## Ru$_4$B (Pbcm, No. 57)
DFT-r2SCAN results
volume: 12.2 Å³/atom